First-principles data

[HSE] rhombohedral ordered Mg₀.₆₂₅Zn₀.₃₇₅O (R3m): calculated smallest direct gap = 4.242 eV
[GGA-PBEsol] wurtzite AlSb: calculated smallest direct gap = 0.958 eV [experiment: AlSb (cubic): smallest direct gap 2.3 eV (4.2 K, at the Γ point)]
[WC] Pb2MgBr6 (P-3m1), on the lattice of Ba2MgBr6: calculated smallest direct gap = 2.774 eV
[GGA-PBEsol] La4CuAlO8 (C2/m), -2.4% biaxial strain in the (010) plane (remark: doubtful: the gap is so narrow that the bands may be crossed or inverted): calculated smallest direct gap = 0.141 eV